Crystal & Space group & System & Method & Remark & ΔHf [eV/atom] \\
\hline
In4NSb3 & P-4m2 & - & SevenNet-l3i5 (machine-learned potential) & - & 0.10 \\
Ge2Si3C5 & R3m & - & rev-vdW-DF2 & - & 0.46 \\
Mn5Sm2Si8 & P-3m1, #164 & - & DFT-PBE & - & -0.39 \\
Al2Ga3InP2As4 & P1, #1 & P1 ordering, 43% unlike pairs & DFT-PBE & doubtful: it includes the strain energy of another functional's geometry & -0.39 \\